With DFT (r2SCAN), we obtain for MgPd3S4 (I4/mmm) a net magnetic moment of 0.0 μB/atom.
With r2SCAN+rVV10, we obtain for GeNb2Te4 (P21/c) a net magnetic moment of 0.0 μB/atom.
With r2SCAN+rVV10, we obtain for PbSn9O20 (P2/c) a net magnetic moment of 0.0 μB/atom.
Calculations on TlYS2 (R-3m) with HSE06+D3 yield a net magnetic moment of 0.0 μB/atom.
Calculations on Y12ScMg45 (R3m) with DFT (r2SCAN) yield a net magnetic moment of 0.0 μB/atom.
With DFT (r2SCAN), we obtain for WMoC (Pca21) a net magnetic moment of 0.0 μB/atom.
Calculations on Fe7Co4Ga (P-1) with DFT (r2SCAN) yield a net magnetic moment of 2.2 μB/atom.
With DFT (r2SCAN), we obtain for AgAu3Sc4O8 (P2/m) a net magnetic moment of 0.0 μB/atom.
Calculations on VCoGa2 (Fm-3m) with r2SCAN+rVV10 yield a net magnetic moment of 0.7 μB/atom.
Calculations on CuAlCl4 (Pbca) with HSE06+D3 yield a net magnetic moment of 0.0 μB/atom.
Calculations on Be2GaGe2N5 (Cmc21) with HSEsol yield a net magnetic moment of 0.0 μB/atom.
Calculations on Mg3ZrS4 (P63/mmc) with DFT (r2SCAN) yield a net magnetic moment of 0.0 μB/atom.
Calculations on Pb2Bi2O4Se (I4/mmm) with r2SCAN+rVV10 yield a net magnetic moment of 0.0 μB/atom.
With r2SCAN+rVV10, we obtain for NaAgF4 (I4/mcm) a net magnetic moment of 0.0 μB/atom.
With r2SCAN+rVV10, we obtain for RuC2O2I2 (P-1) a net magnetic moment of 0.0 μB/atom.
Calculations on La3Al2N3 (I4/mmm) with DFT (r2SCAN) yield a net magnetic moment of 0.0 μB/atom.